{"formula": "cubic GaN", "xc": "MS2", "total energy per atom referenced to the wurtzite (B4) structure [meV atom⁻¹]": 6.74}
{"formula": "zincblende AlN", "xc": "PBEsol", "remark": "doubtful: it includes the strain energy of another functional's geometry", "total energy per atom referenced to the wurtzite (B4) structure [meV atom⁻¹]": 22.30}